Calculated properties

Formula	Space group	Case	Theory	Remark	Result
Ag12 In3 Sn1	Fmmm	neutral silver vacancy (next to 8 Ag and 4 In), periodic cell with 32 atoms	HSE06 hybrid DFT	-	density of states within about 0.4 eV of the Fermi energy 0.292 states/eV per atom
Pt2 Y1 Zn1	P4/mmm	neutral platinum-on-yttrium antisite defect, periodic cell with 32 atoms	r2SCAN meta-GGA	-	density of states within about 0.4 eV of the Fermi energy 0.285 states/eV per atom
La3 Pd1	Cmcm	neutral interstitial lanthanum, periodic cell with 24 atoms	GGA-PBEsol	-	density of states within about 0.4 eV of the Fermi energy 1.175 states/eV per atom
P1 Pd8 Si2	P-1	neutral palladium-on-silicon antisite defect, periodic cell with 33 atoms	r2SCAN+SOC	-	density of states within about 0.4 eV of the Fermi energy 0.408 states/eV per atom
Mo8 V3	C2/m	-	r2SCAN+SOC	-	density of states within about 0.4 eV of the Fermi energy 0.542 states/eV per atom
Al2 Pt4 Ru1	I4mm	-	rev-vdW-DF2	-	density of states within about 0.4 eV of the Fermi energy 0.795 states/eV per atom
Pd1 Ti3	Pm-3n	gold on the palladium site, 1-in-8 replacement	optPBE-vdW	-	density of states within about 0.4 eV of the Fermi energy 1.369 states/eV per atom
Ag4 Ba1 Ca2 La1	R-3m	neutral calcium-on-lanthanum antisite defect, periodic cell with 32 atoms	HSEsol	-	density of states within about 0.4 eV of the Fermi energy 0.592 states/eV per atom
CsCl-type cobalt monoaluminide	-	nickel on the cobalt site, 1-in-16 replacement	HSE03	-	density of states within about 0.4 eV of the Fermi energy 0.332 states/eV per atom
Cu6 Mg1 O8	Fm-3m	neutral interstitial oxygen, periodic cell with 30 atoms	GGA-PBEsol	-	density of states within about 0.4 eV of the Fermi energy 0.513 states/eV per atom
Ag1 Pt6 W1	P4/mmm	magnesium on the silver site, 1-in-4 replacement	r2SCAN+SOC	-	density of states within about 0.4 eV of the Fermi energy 0.603 states/eV per atom
S8 Sn1 Zr4	R-3m	neutral interstitial zirconium, periodic cell with 26 atoms	HSE06 hybrid DFT	-	density of states within about 0.4 eV of the Fermi energy 0.364 states/eV per atom
Hf1 Os1 P1	P31m	sulfur on the phosphorus site (next to 6 Hf and 3 Os), 1-in-9 replacement	GGA-PBEsol	-	density of states within about 0.4 eV of the Fermi energy 0.432 states/eV per atom
L12 PdCu3	Pm-3m	iron on the copper site, 1-in-24 replacement	GGA-PBEsol	-	density of states within about 0.4 eV of the Fermi energy 0.404 states/eV per atom; electron spin polarization in an energy window around EF -16.54 %; total magnetic moment per cell 3.855 μB; maximum spin magnetic moment on a single atom 3.118 μB
ScFe6Ge4	R-3m	-	GGA-PBEsol	not the ground state	density of states within about 0.4 eV of the Fermi energy 0.998 states/eV per atom; electron spin polarization in an energy window around EF -39.11 %; maximum spin magnetic moment on a single atom 1.730 μB
Al1 Sn2 Zr5	C2/c	neutral interstitial zirconium, periodic cell with 32 atoms	r2SCAN meta-GGA	-	density of states within about 0.4 eV of the Fermi energy 0.758 states/eV per atom
Hf1 Sc2 Zn6	P6/mmm	neutral scandium-on-zinc antisite defect, periodic cell with 27 atoms	r2SCAN+SOC	-	density of states within about 0.4 eV of the Fermi energy 0.554 states/eV per atom
SrCu3Si2	P63/mmc	-	DFT-LDA	-	density of states within about 0.4 eV of the Fermi energy 0.377 states/eV per atom
Ga1 In1 Sn2	P4/mmm	zinc on the gallium site, 1-in-8 replacement	MS1	doubtful: the cells may differ in a second way, such as a distortion that only some of them made, so their differences needn't come from the stated change	density of states within about 0.4 eV of the Fermi energy 0.460 states/eV per atom
ZrIr2Pd	P4/mmm	neutral Ir-on-Zr antisite, 32-atom cell	HSEsol	-	density of states within about 0.4 eV of the Fermi energy 0.697 states/eV per atom
Sc3Hf2ZrIr6	Cmmm	-	HSE03	-	density of states within about 0.4 eV of the Fermi energy 0.382 states/eV per atom; mixing energy relative to ScHfIr2 and ScZrIr2 in the P4/mmm structure 1.144 meV per atom
Fe2Ga2S5	-	In substituting for Fe in a sheet, 1 in 8	TM	not the ground state; doubtful: the cells may be in different spin or electronic states, so their differences needn't come from the stated change	density of states within about 0.4 eV of the Fermi energy 0.379 states/eV per atom
CaLaSe2	P4/mmm	neutral Ca-on-La antisite, 32-atom cell	HSEsol	-	density of states within about 0.4 eV of the Fermi energy 0.258 states/eV per atom
C2 Ga1 Nb4 P1	P-6m2	neutral interstitial niobium, periodic cell with 32 atoms	r2SCAN meta-GGA	-	density of states within about 0.4 eV of the Fermi energy 0.336 states/eV per atom
WMoPt2	P4/mmm	Au substituting for Pt, 1 in 16	r2SCAN meta-GGA	-	density of states within about 0.4 eV of the Fermi energy 0.733 states/eV per atom
Au1 Nb2 Pt9	P4/mmm	neutral platinum vacancy (site 4 of 4), periodic cell with 24 atoms	HSE12s	-	density of states within about 0.4 eV of the Fermi energy 0.329 states/eV per atom
In1 Mn5 Ti3	Imm2	-	vdW-DF-cx	-	density of states within about 0.4 eV of the Fermi energy 0.935 states/eV per atom
ZrTiMoCu	F-43m	Mn substituting for Ti, 1 in 8	HSE06 hybrid DFT	-	density of states within about 0.4 eV of the Fermi energy 0.541 states/eV per atom; electron spin polarization in an energy window around EF 2.37 %; total magnetic moment per cell 4.865 μB; maximum spin magnetic moment on a single atom 4.164 μB
AgCu4	P4/nmm	Co substituting for Cu (site 3 of 4), 6.25% Co	GGA-PBEsol	-	density of states within about 0.4 eV of the Fermi energy 0.438 states/eV per atom; electron spin polarization in an energy window around EF -29.61 %; total magnetic moment per cell 1.356 μB; maximum spin magnetic moment on a single atom 1.405 μB
Ba4Mg3	I4/mmm	La substituting for Ba (4-fold site), 1 in 20	SG4	-	density of states within about 0.4 eV of the Fermi energy 1.089 states/eV per atom
C1 Mo2 Si1	P-6m2	niobium on the molybdenum site, 1-in-18 replacement	GGA-PBEsol	-	density of states within about 0.4 eV of the Fermi energy 0.525 states/eV per atom
Pt5NiAl9	P3m1	neutral Ni-on-Al antisite (site 3 of 9), 45-atom cell	HSE06 hybrid DFT	-	density of states within about 0.4 eV of the Fermi energy 0.200 states/eV per atom